r2SCAN+rVV10 gives orthorhombic CsCaI3 [Pnma] a theoretical density of 4.13 g/cc, an E_compound − E_competing phases of 15 meV per atom and a cohesive energy of the solid of 3.31 eV per atom. Measurements on CsCaI3 (Pnma) find a density of 4.1 g/cm³ (single crystal).
PBE predicts that MgTi3N [Pm-3m] has a theoretical density of 4.10 g/cc, an E_compound − E_competing phases of 80 meV per atom, a cohesive energy of the solid of 5.24 eV per atom and a DOS at the Fermi level of 0.62 per eV per atom.
r2SCAN+rVV10 predicts that orthorhombic Rb2PdBr3F [Amm2] has a theoretical density of 4.26 g/cc, an E_compound − E_competing phases of 11 meV per atom and a cohesive energy of the solid of 3.23 eV per atom.
PBE predicts that tetragonal intermetallic Th2PuAl2 [P4/mbm] has a theoretical density of 9.34 g/cc, an E_compound − E_competing phases of 132 meV per atom, a cohesive energy of the solid of 4.70 eV per atom and a DOS at the Fermi level of 2.29 per eV per atom.
r²SCAN gives tetragonal titanium tantalum vanadium carbide Ti2Ta2VC5 [I4/mmm] a theoretical density of 9.12 g/cc, an E_compound − E_competing phases of 51 meV per atom, a cohesive energy of the solid of 7.59 eV per atom and a DOS at the Fermi level of 0.36 per eV per atom.
r2SCAN+rVV10 gives orthorhombic magnesium oxide MgO2 [Pnnm] a theoretical density of 3.28 g/cc, an E_compound − E_competing phases of 138 meV per atom and a cohesive energy of the solid of 4.41 eV per atom. Experimentally, MgO2 (Pa-3) has a density of 3.3 g/cm³ and a cohesive energy of 303.6 kcal/mol (single crystal, atomization enthalpy at 298.15 K).
r²SCAN gives hexagonal intermetallic ThPtSn [P63mc] a theoretical density of 12.33 g/cc, a cohesive energy of the solid of 6.04 eV per atom and a DOS at the Fermi level of 0.099 per eV per atom.
r²SCAN gives Na7O2I3 [I4/mmm] a theoretical density of 3.48 g/cc, an E_compound − E_competing phases of 0 meV per atom and a cohesive energy of the solid of 2.86 eV per atom.
r²SCAN predicts that orthorhombic iron nickel arsenide FeNiAs2 [Pmn21] has a theoretical density of 7.77 g/cc, an E_compound − E_competing phases of 39 meV per atom, a cohesive energy of the solid of 3.94 eV per atom and a DOS at the Fermi level of 0.31 per eV per atom.
r²SCAN gives trigonal CsSnPO4 [P-3] a theoretical density of 4.39 g/cc, an E_compound − E_competing phases of 34 meV per atom and a cohesive energy of the solid of 4.79 eV per atom.
r²SCAN gives monoclinic potassium barium chromium arsenide K2BaCrAs2 [C2/m] a theoretical density of 3.57 g/cc, a cohesive energy of the solid of 2.79 eV per atom and a DOS at the Fermi level of 0.339 per eV per atom.
r²SCAN predicts that hexagonal Si [P6222] has a theoretical density of 2.59 g/cc, an E_compound − E_competing phases of 247 meV per atom and a cohesive energy of the solid of 4.42 eV per atom. Measurements on Si (Fd-3m) find a cohesive energy of 450 kJ/mol (enthalpy of sublimation). Measurements on Si (cubic, Fd-3m) find a density of 2.33 g/cm³ (298 K).
r²SCAN predicts that tetragonal intermetallic Y2PtTl [P4/mmm] has a theoretical density of 9.90 g/cc, an E_compound − E_competing phases of 46 meV per atom, a cohesive energy of the solid of 4.88 eV per atom and a DOS at the Fermi level of 0.51 per eV per atom.
r2SCAN+D3 predicts that rhombohedral (H3O)MgF3·6H2O [R3] has a theoretical density of 1.61 g/cc and an E_compound − E_competing phases of 20 meV per atom.
r2SCAN+rVV10 predicts that orthorhombic intermetallic RbBaBi [Pnma] has a theoretical density of 5.37 g/cc and a cohesive energy of the solid of 2.71 eV per atom.
r²SCAN predicts that orthorhombic TlOF [Pbcm] has a theoretical density of 9.49 g/cc, an E_compound − E_competing phases of 46 meV per atom and a cohesive energy of the solid of 3.28 eV per atom. Experimentally, TlOF (cubic, I213) has a density of 9.9 g/cm³.